Computed values

rhombohedral ordered In0.5Ga0.5As0.5Sb0.5 (R3m), neutral Ga_In, relative to the pure elements, supercell of 28 atoms by MACE-MPA-0+D3(BJ) (machine-learned potential) => E_form -0.10 eV
tetragonal ordered PbS0.5Se0.5 (P4/nmm), neutral Cu_i, relative to the pure elements, supercell of 32 atoms by r2SCAN (remark: doubtful: it includes the strain energy of another functional's geometry) => E_form 1.43 eV
trigonal ordered Cd0.5Zn0.5S0.5Se0.5 (P3m1), neutral V_Cd, relative to the pure elements, supercell of 36 atoms by PET-MAD-S 1.6+D3(BJ) (machine-learned potential) => E_form 3.92 eV
Ga4TeSe3 (P3m1), neutral Se vacancy (site 3 of 3), 32-atom cell, from the pure elements by PBE+D3 (remark: doubtful: it includes the strain energy of another functional's geometry) => E_form 3.03 eV
orthorhombic Nb2TaHfN4 (Pmm2), neutral Nb_Hf, relative to the pure elements, supercell of 32 atoms by vdW-DF-C09 (remark: doubtful: it includes the strain energy of another functional's geometry) => E_form 0.87 eV
tetragonal ordered Mg0.25Zn0.75O (I-42m), neutral V_Zn (site 2 of 2), relative to the pure elements, supercell of 32 atoms by PBEsol => E_form 5.68 eV
trigonal ordered Cd0.5Zn0.5O (P3m1), neutral V_Cd (site 1 of 3), relative to the pure elements, supercell of 36 atoms by PET-OMat-S (machine-learned potential) => E_form 4.62 eV
cubic TaSrO3, neutral Sr_Ta, relative to the pure elements, supercell of 40 atoms by PBEsol => E_form 1.98 eV
tetragonal Al2PtIr (P4/mmm), neutral Ir_Al, relative to the pure elements, supercell of 32 atoms by PBE => E_form 1.93 eV
B1 magnesium monosulfide, neutral V_S, S-rich case, periodic cell with 32 atoms by PBE => E_form 4.16 eV
orthorhombic magnesium metasilicate perovskite, neutral Si_Mg, relative to the pure elements, supercell of 40 atoms by SCAN (remark: doubtful: it includes the strain energy of another functional's geometry) => E_form 6.70 eV
monoclinic ordered W0.25Mo0.75S0.75Te1.25 (Cm), neutral V_Mo (site 3 of 3), relative to the pure elements, supercell of 24 atoms by MACE-MPA-0 (machine-learned potential) (remark: doubtful: it includes the strain energy of another functional's geometry) => E_form 3.86 eV
orthorhombic ordered PbHf0.5Ti0.5O3 (Amm2), neutral V_Pb, relative to the pure elements, supercell of 30 atoms by r2SCAN (remark: doubtful: it includes the strain energy of another functional's geometry) => E_form 5.07 eV
rhombohedral CSi3 (R3m), neutral V_Si (next to 3 C), Si-rich case, periodic cell with 28 atoms by PET-OMat-S (machine-learned potential) => E_form -0.36 eV
trigonal Zn3S2Se (P3m1), neutral V_S (site 2 of 4), relative to the pure elements, supercell of 36 atoms by PBEsol => E_form 3.75 eV
orthorhombic Ir2RuWO8 (Cmmm), neutral V_O (next to 1 Ir, 1 Ru and 1 W), relative to the pure elements, supercell of 24 atoms by LDA (remark: doubtful: it includes the strain energy of another functional's geometry) => E_form 4.47 eV
trigonal GaIn2As2Sb (P3m1), neutral V_In (site 4 of 4), relative to the pure elements, supercell of 36 atoms by LDA (remark: doubtful: it includes the strain energy of another functional's geometry) => E_form 1.95 eV
orthorhombic diantimony triselenide (Pnma), neutral Se_Sb (5-fold site), Se-rich case, periodic cell with 40 atoms by PBE+D3 (remark: doubtful: it includes the strain energy of another functional's geometry) => E_form 0.97 eV
ThCr2Si2-type Pd2BaAs2, neutral V_Ba, relative to the pure elements, supercell of 25 atoms by r2SCAN (remark: doubtful: it includes the strain energy of another functional's geometry) => E_form 4.02 eV
ZnSiN2 (R3m), neutral O interstitial, 28-atom cell, from the pure elements by PBE (remark: doubtful: it includes the strain energy of another functional's geometry) => E_form 0.22 eV
monoclinic Ta2HfMgO8 (P2), neutral V_Ta (site 1 of 2), relative to the pure elements, supercell of 24 atoms by PET-OMat-S+D3(BJ) (machine-learned potential) => E_form 17.95 eV
orthorhombic ordered W0.75Mo0.25SSe (Pmm2), neutral Se_S (site 1 of 2), relative to the pure elements, supercell of 24 atoms by PET-OMat-S+D3(BJ) (machine-learned potential) => E_form 0.55 eV
orthorhombic ordered WS0.5Se1.5 (Pmn2_1), neutral V_Se (site 2 of 3), relative to the pure elements, supercell of 24 atoms by r²SCAN+D3(BJ) => E_form 3.12 eV
monoclinic ordered Hf0.5Zr0.5O2 (Pc), neutral H_i, relative to the pure elements, supercell of 24 atoms by PET-MAD-S 1.6 (machine-learned potential) => E_form 1.27 eV